Calculated properties

C₈H₇PO₂ (No. 4) | r2SCAN+D3(BJ) | mass per unit volume: 1.437 g/cm^3 | average distance from each atom to its closest neighbor: 1.175 Å | a-axis length: 4.098 Å | lattice parameter b: 7.535 Å | c: 12.58 Å | cell angle beta (conventional cell): 98.61 °
BiGa₂AlN₄ (No. 40) | HSE06 | mass per unit volume: 6.882 g/cm^3 | average distance from each atom to its closest neighbor: 1.987 Å | a-axis length: 6.713 Å | lattice parameter b: 6.699 Å | c: 9.260 Å
Cu₄Si₂SeSTe₄ (No. 8) | r2SCAN | mass per unit volume: 5.487 g/cm^3 | average distance from each atom to its closest neighbor: 2.401 Å | a-axis length: 6.961 Å | lattice parameter b: 12.20 Å | c: 6.958 Å | cell angle beta (conventional cell): 107.4 °
YAu₄Cu₂ (No. 139) | r2SCAN | mass per unit volume: 13.53 g/cm^3 | average distance from each atom to its closest neighbor: 2.739 Å | a-axis length: 6.887 Å | c: 5.194 Å | ⟨d⟩ from the Cu site to its 10 NNs: 2.760 Å
Cu₂Sc₂Se₂TeS (No. 1) | r2SCAN | mass per unit volume: 5.253 g/cm^3 | average distance from each atom to its closest neighbor: 2.454 Å | a-axis length: 4.156 Å | lattice parameter b: 6.365 Å | c: 7.363 Å | ⟨d⟩ from the Sc site to its 4 NNs: 2.646 Å
Ni₅InCu₄Bi₂ (No. 8) | PBEsol | mass per unit volume: 10.92 g/cm^3 | average distance from each atom to its closest neighbor: 2.589 Å | a-axis length: 13.71 Å | lattice parameter b: 3.940 Å | c: 7.085 Å | cell angle beta (conventional cell): 120.8 °
Na2Ga2S3Se (R3m) | r2SCAN+D3(BJ) | mass per unit volume: 2.979 g/cm^3 | average distance from each atom to its closest neighbor: 2.484 Å | a-axis length: 3.791 Å | c: 48.45 Å | ⟨d⟩ from the Na site to its 4 NNs: 2.790 Å
ScCu2Ni2In (P-4m2) | r2SCAN | mass per unit volume: 8.051 g/cm^3 | average distance from each atom to its closest neighbor: 2.568 Å | a-axis length: 4.906 Å | c: 6.928 Å | ⟨d⟩ from the Sc site to its 16 NNs: 2.907 Å
ZrTiSe₂Te₂ (No. 164) | r2SCAN+rVV10 | mass per unit volume: 5.711 g/cm^3 | average distance from each atom to its closest neighbor: 2.694 Å | a-axis length: 3.781 Å | c: 25.93 Å | ⟨d⟩ from the Ti site to its 6 NNs: 2.688 Å
Ti₂ZrSnS₈ (No. 10) | r2SCAN+rVV10 | mass per unit volume: 3.656 g/cm^3 | average distance from each atom to its closest neighbor: 2.463 Å | a-axis length: 5.822 Å | lattice parameter b: 7.104 Å | c: 6.173 Å | cell angle beta (conventional cell): 90.39 °
TiW₂CrCo₈ (No. 156) | r2SCAN | mass per unit volume: 10.63 g/cm^3 | average distance from each atom to its closest neighbor: 2.446 Å | a-axis length: 4.713 Å | c: 7.623 Å | ⟨d⟩ from the Cr site to its 16 NNs: 2.778 Å
V₄Re (No. 87) | r2SCAN | mass per unit volume: 9.608 g/cm^3 | average distance from each atom to its closest neighbor: 2.589 Å | a-axis length: 6.726 Å | c: 2.980 Å | ⟨d⟩ from the V site to its 14 NNs: 2.769 Å
IrCuCdGa (No. 119) | r2SCAN (remark: doubtful) | mass per unit volume: 12.16 g/cm^3
MgGeAl₂In₂Se₈ (No. 8) | r2SCAN | mass per unit volume: 4.920 g/cm^3 | average distance from each atom to its closest neighbor: 2.531 Å | a-axis length: 13.40 Å | lattice parameter b: 7.878 Å | c: 7.833 Å | cell angle beta (conventional cell): 124.3 °
TiRhPdGa (F-43m) | r2SCAN | mass per unit volume: 9.319 g/cm^3 | average distance from each atom to its closest neighbor: 2.665 Å | a-axis length: 6.154 Å | ⟨d⟩ from the Ti site to its 8 NNs: 2.665 Å
KCaPO4 (P21/c) | PBEsol | mass per unit volume: 2.464 g/cm^3 | average distance from each atom to its closest neighbor: 1.805 Å | a-axis length: 8.692 Å | lattice parameter b: 5.197 Å | c: 20.79 Å | cell angle beta (conventional cell): 91.36 °
SrLaScO₄ (No. 107) | r2SCAN | mass per unit volume: 5.453 g/cm^3 | average distance from each atom to its closest neighbor: 2.150 Å | a-axis length: 4.031 Å | c: 12.57 Å | ⟨d⟩ from the Sc site to its 6 NNs: 2.068 Å
Nb4MoIr3 (I4/mmm) | r2SCAN | mass per unit volume: 13.27 g/cm^3 | average distance from each atom to its closest neighbor: 2.719 Å | a-axis length: 4.668 Å | c: 11.99 Å | ⟨d⟩ from the Nb site to its 8 NNs: 2.775 Å
PdIr3GeSi3 (R3) | r2SCAN | mass per unit volume: 12.65 g/cm^3 | average distance from each atom to its closest neighbor: 2.486 Å | a-axis length: 6.752 Å | c: 8.376 Å | ⟨d⟩ from the Ir site to its 13 NNs: 2.762 Å
BiSb₃Te₆ (No. 12), C2/m order with 37% unlike pairs | PBEsol | mass per unit volume: 7.170 g/cm^3 | average distance from each atom to its closest neighbor: 3.069 Å
TaPtS₄ (No. 10) | r2SCAN+D3(BJ) | mass per unit volume: 7.026 g/cm^3 | average distance from each atom to its closest neighbor: 2.422 Å | a-axis length: 5.663 Å | lattice parameter b: 3.508 Å | c: 5.999 Å | cell angle beta (conventional cell): 90.30 °
SmHO2 (P21/m) | PBEsol | mass per unit volume: 6.563 g/cm^3 | average distance from each atom to its closest neighbor: 1.641 Å | a-axis length: 4.325 Å | lattice parameter b: 3.721 Å | c: 6.052 Å | cell angle beta (conventional cell): 107.7 °
PtHg₅ (No. 189) | PBEsol | mass per unit volume: 16.44 g/cm^3 | average distance from each atom to its closest neighbor: 2.955 Å | a-axis length: 5.176 Å | c: 5.215 Å | ⟨d⟩ from the Hg site to its 12 NNs: 3.060 Å
K₂LiAgPbO₄ (No. 8) | r2SCAN | mass per unit volume: 5.513 g/cm^3 | average distance from each atom to its closest neighbor: 2.198 Å | a-axis length: 13.52 Å | lattice parameter b: 3.389 Å | c: 6.713 Å | cell angle beta (conventional cell): 114.6 °